Computed values

monoclinic Nb10CoIr [C2/m, #12] by rMS-RPBEl => E_form -0.13 eV per atom
VMo3N4 [P-3m1] by hybrid DFT (HSE06) => E_form -0.58 eV per atom
trigonal ZnCd3As8 [P-3m1, #164] by DFT-LDA => E_form 0.10 eV per atom
cubic HfAuAgZn [F-43m, #216] by hybrid DFT (HSE06) => E_form -0.26 eV per atom
tetragonal LaMnCoP2 [I-4m2, #119] by PET-OMat-S (machine-learned potential) => E_form -1.03 eV per atom
NbCu2Pt [P4/mmm] by TM => E_form 0.02 eV per atom
SbB3As4 [P-4m2] by PET-MAD-S 1.6 (machine-learned potential) => E_form 0.13 eV per atom
monoclinic Sc2SeS2 [Pm, #6] by PET-MAD-S 1.6+D3(BJ) (machine-learned potential) => E_form -2.16 eV per atom
tetragonal Cs2BeO2 [I4/mmm, #139] by DFT (r2SCAN) => E_form -1.91 eV per atom
cubic perovskite CaNbO3 [Pm-3m, #221] by hybrid DFT (HSE06) => E_form -2.77 eV per atom
trigonal Si3GeSn2 [P3m1, #156] by DFT (r2SCAN) => E_form 0.13 eV per atom
rhombohedral CdGePAs [R3m, #160] by PET-OMAD-S (machine-learned potential) => E_form 0.00 eV per atom
tetragonal Cs2Mg2AsSb [P4mm, #99] by DFT (r2SCAN) => E_form -0.77 eV per atom
monoclinic MgCd3Te3S [Cm, #8] by DFT (PBEsol) => E_form -0.56 eV per atom
TiCoNiAl [Pmmm] by DFT-LDA (remark: doubtful: it includes the strain energy of another functional's geometry) => E_form -0.58 eV per atom
cubic KNa2Sb [Fm-3m, #225] by SevenNet-l3i5+D3(BJ) (machine-learned potential) => E_form -0.50 eV per atom
trigonal NaSrLaBr6 [P3, #143] by RPA@r2SCAN => E_form -2.32 eV per atom
tetragonal RbCuC2 [P42/mmc, #131] by WC => E_form 0.41 eV per atom
ScPd2Au [P4/mmm] by hybrid DFT (HSE06) => E_form -0.98 eV per atom
Mg2LaTaO6 [P21/c] by MACE-MPA-0+D3(BJ) (machine-learned potential) => E_form -3.11 eV per atom
Sr2SeTe [P4/mmm] by DFT (PBEsol) => E_form -1.87 eV per atom
tetragonal CdSc2O4 [P-42m, #111] by DFT (r2SCAN) => E_form -2.78 eV per atom
hexagonal Zr3Cd3Cu2 [P-62m, #189] by PET-OMAD-S (machine-learned potential) (remark: doubtful: it relaxed to a cell whose proportions differ from the given one's by over 8%) => E_form -0.15 eV per atom
rhombohedral In3Ga4P4As3 [R3m, #160] by PET-MAD-S 1.6 (machine-learned potential) => E_form -0.38 eV per atom